Calculated properties

With HSE06 on r2SCAN geometries, we obtain for an O atom (neighbours Ga at 1.89 Å (which has 6 O), In at 2.11 Å (5 O), In at 2.26 Å (4 O); 2.88 Å from the defect) at an O vacancy (charge 0; the missing O was bonded to 2 In and 1 Ga; nearest metals Ga at 1.7 Å, In at 1.9 Å, In at 2.7 Å, In at 3.5 Å and In at 3.6 Å) in InGaZnO<sub>4</sub> with an amorphous structure (remark: such values missed their lab check; a learned potential made the glass) a C_Q (e²qQ/h) of ¹⁷O of 4.18 MHz and an EFG tensor asymmetry of 0.35.

With r2SCAN+rVV10, we obtain for a surface C atom (bonded to 3 H, and to C of the adsorbate; 1.6 Å above the adsorbate-free surface's top heavy atom) beside reacted EtCOOH (turned into C4H9O2 (with CH3 from the slab, on Si)) on amorphous SiO2 with 4.1 Si-CH3 per nm² (coverage 0.69 per nm²) (remark: one small patch, and a learned potential made the glass; other products may be lower) a bond distance R(C–H) of 1.09 Å and a C–C bond length to the adsorbate of 1.51 Å.

Calculations on the Si-doped (10-13)[1-210] symmetric tilt GB in hcp Ru (one solute atom per 0.67 nm²) with r2SCAN (remark: this method missed its lab check) yield a ΔE<sub>seg</sub> for the most stable segregation site, bulk Ru substitutional reference (negative = attractive) of -0.70 eV.